DFT results

- Si(110), with one H on each top Si atom, etch step (*Si)(*SiH)2SiH + MeOH(g) → (*Si)(*SiH)2Si(OCH3) + H2(g) (MeOH replacing H), 1.25 nm² cell: r2SCAN+rVV10 r(Si–O) (newly formed bond, product) 1.66 Å